Simulation summary

TiW6 intermetallic (space group R-3m)
functional: r2SCAN+SOC
density of states N(E) averaged over approximately EF ± 0.4 eV: 0.458 states/eV per atom

Y3RhAl3Sn2 intermetallic (space group P-62m)
functional: PBEsol
volume: 21.2 Å3/atom

AgIn5 (space group Cmmm)
functional: PBEsol
heat of formation: 0.03 eV per atom

ilmenite-type ZnSiO3 (space group R-3), Ta substituting for Zn, 1 in 8
functional: r2SCAN+D3(BJ)-ATM
substitution energy E_sub: 2.63 eV

L12 TiPt3 (space group Pm-3m), Pd substituting for Pt, 1 in 24
functional: HISS
density of states N(E) averaged over approximately EF ± 0.4 eV: 0.291 states/eV per atom

Sr2Au3Ga4Sb (strontium gold gallium antimonide) (space group C222), silicon replacing gallium (site 2 of 3), 1 of 12 replaced
functional: r²SCAN
density of states N(E) averaged over approximately EF ± 0.4 eV: 0.341 states/eV per atom

Fr5Br4I (space group Immm), (100) surface, 7.9 Å film
functional: PBEsol
conduction band minimum below the vacuum level: 1.93 eV

TiAg2 intermetallic (space group P6/mmm)
functional: LDA
density of states N(E) averaged over approximately EF ± 0.4 eV: 0.826 states/eV per atom

TiNb5C2N4 (space group P1)
functional: PBEsol
density of states N(E) averaged over approximately EF ± 0.4 eV: 0.427 states/eV per atom

B2 CoFe (space group Pm-3m), W substituting for Co, 1 in 16
functional: r²SCAN
density of states N(E) averaged over approximately EF ± 0.4 eV: 0.441 states/eV per atom
spin polarization near the Fermi level: -36.14 %
net spin magnetic moment per cell: 74.11 μB
highest spin moment of any atom: 3.120 μB

Mg2CdZn4O7 (magnesium cadmium zinc oxide) (space group R3m), neutral vacant zinc site (site 1 of 4), supercell of 42 atoms
functional: rMS-RPBEl
net spin magnetic moment per cell: 2 μB
highest spin moment of any atom: 0.373 μB

ScZr4Se8 (space group R-3m), neutral Se vacancy (4-fold site), 26-atom cell
functional: r2SCAN+D3(BJ)
density of states N(E) averaged over approximately EF ± 0.4 eV: 0.424 states/eV per atom

HgPb2Br4 (mercury lead bromide) (space group C2/m), neutral vacant lead site, 35-atom simulation cell, with respect to the elemental phases
functional: r2SCAN+rVV10+SOC
remark: doubtful: it includes the strain energy of another functional's geometry
defect formation enthalpy ΔHf: 1.32 eV

YNi4Sn6 intermetallic (space group I-42m), (001)-oriented surface, thickness t = 9.3 Å
functional: HSE12s
density of states N(E) averaged over approximately EF ± 0.2 eV: 0.413 states/eV per atom

MgSnP (magnesium tin phosphide) (space group R-3m), (10-11)-oriented surface, thickness t = 7.6 Å
functional: rVV10
density of states N(E) averaged over approximately EF ± 0.2 eV: 0.466 states/eV per atom

Zr3TaC2N2 (space group R-3m)
functional: r2SCAN+SOC
density of states N(E) averaged over approximately EF ± 0.2 eV: 0.288 states/eV per atom

ScPd7P2 (space group I4/mmm), neutral P vacancy, 30-atom cell
functional: N12
density of states N(E) averaged over approximately EF ± 0.4 eV: 0.364 states/eV per atom

CaMg2Rh (space group Pnma), (010) surface, 7.8 Å film
functional: HISS
calculated electronic band gap: 0.00 eV

Mn2CoAl intermetallic (space group F-43m)
functional: vdW-DF-cx
remark: doubtful: the moment doesn't fit the electron count, so bands are partly filled on this k-mesh
highest spin moment of any atom: 3.110 μB

Y2Co2In intermetallic (space group P4/mbm)
functional: PBEsol
elastic stiffness constant C13: 74.41 GPa
elastic stiffness constant C33: 117.3 GPa
elastic stiffness constant C44: 55.91 GPa
VRH Poisson's ratio: 0.306
speed of sound (longitudinal, polycrystalline): 4.525 km s⁻¹
shear sound speed (polycrystalline): 2.392 km s⁻¹

BaYB12 (barium yttrium boride) (space group Fm-3m), neutral native yttrium interstitial, supercell of 56 atoms
functional: r2SCAN+D3(BJ)
density of states N(E) averaged over approximately EF ± 0.4 eV: 0.118 states/eV per atom

Pt4NiCuAl9 (space group P1)
functional: r²SCAN
density of states N(E) averaged over approximately EF ± 0.4 eV: 0.447 states/eV per atom

Pt5Al intermetallic (space group P4/mmm), neutral vacant aluminum site, Al-rich environment, 54 atoms per supercell
functional: r²SCAN
defect formation enthalpy ΔHf: 2.54 eV

SrPt4Ge2 (strontium platinum germanide) (space group P42/mnm)
functional: LAK
density of states N(E) averaged over approximately EF ± 0.4 eV: 0.392 states/eV per atom

La2AsSe (space group R-3m), neutral native lanthanum interstitial, 28-atom simulation cell, with respect to the elemental phases
functional: MACE-MPA-0 (machine-learned potential)
defect formation enthalpy ΔHf: 4.13 eV

Pt7Sb (platinum antimonide) (space group Fm-3m), indium replacing antimony, 25% In doping
functional: r²SCAN
density of states N(E) averaged over approximately EF ± 0.4 eV: 0.951 states/eV per atom

Ti3SiO (space group Cmcm)
functional: SevenNet-l3i5 (machine-learned potential)
Voigt–Reuss–Hill shear modulus: 67.66 GPa
E_VRH: 178.9 GPa
VRH Poisson's ratio: 0.322
speed of sound (longitudinal, polycrystalline): 7.354 km s⁻¹
shear sound speed (polycrystalline): 3.765 km s⁻¹
Debye temperature (elastic): 533.2 K

Ba3SiO5 (tribarium silicate) (space group I4/mcm), tellurium replacing silicon, 1 of 4 replaced
functional: r²SCAN
lattice parameter a: 7.346 Å
lattice parameter c: 11.59 Å
average distance from the dopant site to its 4 nearest neighbors: 1.946 Å
change in average atomic volume: 4.098 %

BaMgGa3 (space group I-4m2), (100) surface, 13.5 Å film
functional: HSE06
vacuum work function: 3.45 eV

Ti4Nb3VN8 (space group Cm)
functional: r2SCAN+SOC
density of states N(E) averaged over approximately EF ± 0.4 eV: 0.432 states/eV per atom

MgSc2SnN4 (magnesium scandium tin nitride) (space group Pmm2)
functional: GAM
calculated largest gap near EF: 0.798 eV
calculated energy gap between occupied and unoccupied states: 0.798 eV

TiNb2C (titanium niobium carbide) (space group P63/mmc)
functional: vdW-DF
remark: doubtful: it includes the strain energy of another functional's geometry
heat of formation: -0.32 eV per atom